DFT results

compound  space group  case  functional  remark  result
oxygen vacancy in amorphous indium–gallium–zinc oxide (In:Ga:Zn atomic ratio 3:1:1)  -  per-site values, averaged  HSE06 (relaxed in HSE06) + transition-state theory with r2SCAN prefactors  a learned potential made the glass; not checked against measurements  log10 of the lowest-barrier hop's rate per second (charge +2, the vacancy moves, at 100 °C) 5.3; log10 of the lowest-barrier hop's rate per second (charge +2, the vacancy moves, at 250 °C) 7.4; log10 of the lowest-barrier hop's rate per second (charge +2, the vacancy moves, at 400 °C) 8.7
the Σ13 (111) twist grain boundary in fcc Ir  -  -  r2SCAN  this method missed its lab check  grain boundary energy 0.919 J/m²; excess volume per area 0.13 Å
process VOF3(g) + e⁻ → VOF2(g) + F⁺(g) + 2e⁻  -  -  ωB97M-V//ωB97X-D3(BJ)  not checked against measurements  thermochemical threshold energy at 0 K 22.19 eV
amorphous In-Ga-Zn-O (In:Ga:Zn = 3:1:2)  -  O atom (bonded to 2 In, 1 Ga and 1 Zn at 1.88 to 2.27 Å), no defects, quench #4  LAK on r2SCAN geometries  such values missed their lab check; a learned potential made the glass; the sign means little, as η is near 1  quadrupole coupling C_Q of ¹⁷O -2.14 MHz
α-Si3N4  P31c  Ce on Si's site, on the 6c site with 4 N neighbours at a mean 1.74 Å  DD-RSH-CAM  -  distance from the Ce atom to its nearest neighbour, N (charge +2) 2.04 Å; displacement of the Ce atom from the lattice site (charge +2) 0.46 Å; distance from the Ce atom to its nearest neighbour, N (charge 0) 2.07 Å; displacement of the Ce atom from the lattice site (charge 0) 0.20 Å; distance from the Ce atom to its nearest neighbour, N (charge -1) 2.29 Å; displacement of the Ce atom from the lattice site (charge -1) 2.15 Å
gaseous SF2Br  -  name: bromodifluorosulfur  ωB97X-D3(BJ)  -  harmonic wavenumber (mode 1 of 6 in ascending order) 171 cm-1; harmonic wavenumber (mode 2 of 6 in ascending order) 264 cm-1; harmonic wavenumber (mode 3 of 6 in ascending order) 279 cm-1; harmonic wavenumber (mode 4 of 6 in ascending order) 456 cm-1; harmonic wavenumber (mode 5 of 6 in ascending order) 598 cm-1; harmonic wavenumber (mode 6 of 6 in ascending order) 676 cm-1
Si2 Zr1  Cmcm  P at the Si position (P_Si), 4c silicon site, first neighbor another silicon atom 2.60 Å away  r2SCAN + defect scattering theory  not checked against measurements  residual resistivity in the dilute limit (averaged over directions) 6.60 μΩ cm per at.%; residual resistivity in the dilute limit (along a) 3.37 μΩ cm per at.%; residual resistivity in the dilute limit (along b) 14.7 μΩ cm per at.%; residual resistivity in the dilute limit (along c) 1.77 μΩ cm per at.%
reduced-density amorphous InGaZnO4 (ρ = 5.24 g cm⁻³)  -  O atom (bonded to 1 Ga and 2 Zn; 3.30 Å from the defect) at interstitial H (charge -1; as a hydroxyl; nearest metals Ga at 2.5 Å, In at 2.6 Å, Zn at 2.8 Å, In at 3.0 Å and In at 3.1 Å)  LAK on r2SCAN geometries  such values missed their lab check; a learned potential made the glass; metals trap two of the electrons, and in HSE06 such forms are almost never as stable as charge +1  quadrupole coupling C_Q of ¹⁷O 4.36 MHz
Cl_Ni substitutional defect at the Σ7 (321)[-111] symmetric tilt GB in NiAl (CsCl type)  -  solute on the most highly compressed Ni site, 0.92 nm² of boundary per solute atom  r2SCAN  not checked against measurements; the solute relaxes over 1 Å off that site  segregation energy from a substitutional site in bulk NiAl (negative if bound) -1.09 eV
Σ17 (410) symmetric grain boundary with tilt axis [001] in fcc-Cu  -  -  PBEsol  not checked against measurements  work of separation 2.94 J/m²
gas-phase dissociative electron attachment e⁻ + BMe2(OCH2CF3) → BMe(OCH2CF3)⁻ + CH3  -  -  B2GP-PLYP-D3(BJ)//ωB97X-D3(BJ)  not checked against measurements  thermochemical threshold energy at 0 K 3.88 eV
gaseous ZrCl4(AsH3)⁺  -  doublet, cation of: (arsine)tetrachlorozirconium  ωB97X-D3(BJ)  -  zero-point energy 0.818 eV
clean CoSi2(111) with the surface stacking sequence Si/Co/Si  -  C atom (in C5MoO5; bonded to O and Mo; one of 5 alike) of reacted Mo(CO)6 (split into C5MoO5 (on Co and Si) and CO (on Co)), θ = 0.91 nm⁻²  RPBE ΔSCF on r2SCAN+rVV10 geometries  not checked against measurements; other products may be lower  core-level C 1s binding-energy shift (relative to C bonded to O and Mo in gaseous hexacarbonylmolybdenum, after adding the adsorbate-free surface's work function) -2.14 eV
4-atom Ir cluster on TiN(111), with a full layer of O in the places of the next N, and H on one O in three  -  unreacted on the surface  r2SCAN+rVV10  this method missed its lab check; a larger cell may hold a lower, longer shape; rests on an intact structure that is metastable against reacting with the surface; an idealized termination; the flat form isn't level  energy of the heaped or upright form less the flat-lying form -0.82 eV
corundum (Al2O3)  -  Si at the Al position next to the Al vacancy (Si_Al–V_Al), charge +1, spin 3/2, about C3 symmetry, nucleus: Al with 6 O at 1.84 to 1.99 Å, 1.87 Å from the atom with the most spin, mean of 3 alike  HSE06  the ground state is unsure  quadrupole coupling eQVzz/h of ²⁷Al -1.92 MHz; field-gradient asymmetry η 0.38; net spin on the atom (in its Voronoi cell) -0.005 electrons; net s spin on the atom (in its PAW sphere) -0.002 electrons; net p spin on the atom (in its PAW sphere) -0.004 electrons
gas-phase reaction InPh3 → InPh2 + Ph  -  -  a collision-limit estimate on PBE0-D3(BJ)  not checked against measurements  log10 of an upper bound on the high-pressure rate constant in s⁻¹ (200 °C) -12.9; log10 of an upper bound on the high-pressure rate constant in s⁻¹ (300 °C) -7.0; log10 of an upper bound on the high-pressure rate constant in s⁻¹ (400 °C) -2.9
[CrCl6]³⁻(aq)  -  spin-3/2 octahedral complex  B3LYP-D4/C-PCM with no outer waters  -  bond length from Cr to Cl 2.422 Å
an extra Cl atom in amorphous Ti42Si8N50  -  mean over cells, without zero-point energy  RPBE on rescaled r2SCAN geometries  not checked against measurements; a most stable site has a host atom moved to another place, and a lower one may have been missed; the glass itself settled at a site, which makes this unsure; a site's energy may be too low, if the glass itself settled; the glass itself settled at a saddle, which makes this unsure; for H in metallic glasses such barriers are mostly above the measured ones; a learned potential made the glass  activation energy of diffusion 3.38 eV
Mo1 Si2  I4/mmm  Pt at the Si position (Pt_Si)  r2SCAN + defect scattering theory  not checked against measurements; only the initial slope, as a whole at.% may add far less; may not be converged with the cell's size  residual resistivity in the dilute limit (averaged over directions) 243 μΩ cm per at.%; residual resistivity in the dilute limit (along a) 300 μΩ cm per at.%; residual resistivity in the dilute limit (along c) 130 μΩ cm per at.%
Si  -  substitutional Ga next to the C interstitial (Ga_Si–C_i), charge state -1  r2SCAN  such values missed their lab check; one k-point can split like atoms by about 0.3 eV; the frozen core may make Si's shifts 10 to 20% too large  initial-state Si 2p binding-energy shift from the perfect crystal (one atom 1.1 Å from the defect's centre) -0.22 eV; initial-state Si 2p binding-energy shift from the perfect crystal (one atom 1.7 Å from the defect's centre) -0.12 eV; initial-state Si 2p binding-energy shift from the perfect crystal (mean over 2 atoms 3.0 Å from the defect's centre) -0.39 eV; initial-state Si 2p binding-energy shift from the perfect crystal (mean over 2 atoms 3.3 Å from the defect's centre) -0.36 eV; initial-state Si 2p binding-energy shift from the perfect crystal (mean over 2 atoms 3.5 Å from the defect's centre) -0.59 eV; initial-state Si 2p binding-energy shift from the perfect crystal (one atom 3.7 Å from the defect's centre) -0.43 eV
SiBr2(CH3)2* → SiBr(CH3)2* + Br* on Mo(110)  -  -  optB88-vdW//rev-vdW-DF2  the same calculation in rev-vdW-DF2 missed its lab check; the barrier may be too low, as DFT didn't follow the whole path  activation barrier from the adsorbed reactant 0.19 eV; energy of the transition state relative to the gas-phase reactant -0.82 eV
WOBr* → WBr* + O* on W(110)  -  -  optB88-vdW//rev-vdW-DF2  this method puts whole depositions too far uphill  reaction energy (each species adsorbed separately) 0.12 eV
non-crystalline Ga-Zn oxide of metal composition Ga:Zn = 1:1  -  O atom (bonded to 1 Ga and 3 Zn; 3.84 Å from the defect) at an O vacancy (charge 0; the missing O was bonded to 1 Ga and 3 Zn; nearest metals Ga at 1.6 Å, Zn at 1.8 Å, Zn at 2.5 Å, Zn at 2.7 Å and Ga at 3.6 Å)  LAK on r2SCAN geometries  such values missed their lab check; a learned potential made the glass  quadrupole coupling C_Q of ¹⁷O 3.96 MHz
OH-terminated a-MoO3 (4.1 OH/nm²) as a model for molybdenum native oxide  -  reaction HfCp2Me2 → HfC12H16* (in which its Hf-C bond parts; HfCp2Me2 = bis(cyclopentadienyl)dimethylhafnium), lateral cell area: 1.46 nm²  r2SCAN+rVV10  one patch of a glass that a learned potential made  length of the new C-C bond in the product 1.52 Å